First-principles data

r2SCAN with spin–orbit coupling predicts that cubic FrPaTe₃ [Pm3̄m, cubic] has a SOC-induced split-off energy of the valence band of 0.46 eV, a spin-orbit-induced spin splitting in the valence band of 0.00 meV, a spin-splitting coefficient α_VB of 0.00 eV Å, a spin splitting of the conduction band of 0.00 meV and a spin-splitting coefficient α for conduction electrons of 0.00 eV Å.
r2SCAN with spin–orbit coupling gives cubic Ba₂GaNbO₆ [Fm3̄m, cubic] a SOC-induced split-off energy of the valence band of 0.018 eV, a spin-orbit-induced spin splitting in the valence band of 0.00 meV, a spin-splitting coefficient α_VB of 0.00 eV Å, a spin splitting of the conduction band of 0.00 meV and a spin-splitting coefficient α for conduction electrons of 0.00 eV Å.